Formula	Case	Method	Remark	Result
bare TiN(100)	C atom (bonded to 3 H and Si; one of 3 alike) of intact adsorbed trimethyl(pyrrolidino)silane, coverage 0.86 per nm²	r2SCAN on r2SCAN+rVV10 geometries	-	initial-state Bader charge of C (no core hole) -0.69 e
clean Ru(0001) surface versus an a-HfO$_{2}$ surface with 6.7 OH groups per nm²	initial uptake of HfCl4 after the inhibitor benzaldehyde (100 Pa; a layer with a one-molecule gap in each cell wherever it stays), precursor at 10 Pa	transition-state theory on r2SCAN+rVV10 (no better than guessing on published processes)	this method missed its lab check on sticking probabilities; first steps on ideal surfaces, not a film's selectivity; one patch of a glass that a learned potential made; the limits are for a further step that takes 1 s or no time; this approach missed its lab check on selectivity; uptake on HfO2 may be too high; uptake on Ru(0001) may be too high	minimum log10 ratio of the uptake rate on Ru(0001) to that on HfO$_{2}$ at 350 °C -3.2; upper limit of log10(R_Ru(0001)/R_HfO$_{2}$) for uptake at 350 °C -0.1
reactant complex of the gas-phase abstraction Ir(MeCp)(chd) + H → Ir(cyclo[C(CH2)CHCHCHCH])(chd) + H2	doublet; chd: 1,3-cyclohexadiene	ωB97X-D3(BJ)	-	r(C–H) of the scissile bond 1.10 Å; Mayer bond index of the C-H bond that the reaction cleaves 0.96; internuclear distance R(H–H) of the bond created by the reaction 5.34 Å; Mayer bond index for the H-H bond formed by the reaction 0.00
SF$_{5}$ + Cl⁻ channel of DEA to gaseous SF$_{5}$Cl	-	B2GP-PLYP-D3(BJ)//ωB97X-D3(BJ)	not checked against measurements	thermodynamic threshold (T = 0 K) -1.17 eV
Si–Sr pair (neutral atoms, isolated)	lowest electronic state found, spin-unrestricted	scalar-relativistic r2SCAN	-	expectation value of the S² operator with the atoms 0.2 Å apart 2.00; expectation value of the S² operator with the atoms 0.25 Å apart 2.01; expectation value of the S² operator with the atoms 0.3 Å apart 2.01; expectation value of the S² operator with the atoms 0.35 Å apart 2.00; expectation value of the S² operator with the atoms 0.4 Å apart 2.00; expectation value of the S² operator with the atoms 0.45 Å apart 2.00
Al_4 cluster on Si(111):H with each top-layer Si atom bonded to one H	lowest form found, unreacted with the surface	HSE06+D3(BJ)//r2SCAN+rVV10	the same calculation in r2SCAN+rVV10 missed its lab check; rests on an intact structure that is metastable against reacting with the surface; the flat form may be barely stable, or a saddle; the flat form isn't level	binding energy per atom relative to free atoms (positive = bound) 1.91 eV; energy to split into supported clusters of 2 and 2 atoms 2.08 eV
CNH$_{2}$ on CsCl-structured RuSi(110), mixed Ru/Si termination	-	optB88-vdW//rev-vdW-DF2	the same calculation in rev-vdW-DF2 missed its lab check	formation energy relative to CH$_{4}$(g), NH$_{3}$(g) and H$_{2}$(g) 1.54 eV
WI$_{4}$ + I⁻ channel of DEA to gaseous WI$_{5}$	-	CCSD(T)//ωB97X-D3(BJ)	not checked against measurements	thermodynamic threshold (T = 0 K) -1.82 eV